According to PBEsol on r2SCAN geometries, Fe solute in zirconium carbide (No. 225) (rich limits set by the pure elements or spontaneous vacancies, ignoring other compounds) (remark: the same calculation in r2SCAN missed its lab check; this route is in doubt) has an equilibrium Ea for Zr-vacancy-assisted diffusion from the ground-state site, Zr-rich of 9.73 eV and an activation energy for Zr-vacancy-mediated diffusion at equilibrium under C-rich conditions, referenced to the most stable site of 8.76 eV.